First-principles data

[DD-PBE0 on HSE06 geometries] w-AlN, Zn–Li defect pair (Zn_Al–Li_Al), charge -1, spin 1, about Cs symmetry, nucleus: N with 3 Al at 1.90 to 1.91 Å and 1 Li at 2.23 Å, with the most spin: isotropic ¹⁴N hyperfine coupling a = 9.96 MHz, axial ¹⁴N hyperfine coupling b (A∥ = a + 2b) = 17.7 MHz, quadrupole coupling eQVzz/h of ¹⁴N = 5.65 MHz, net spin on the atom (in its Voronoi cell) = 0.762 electrons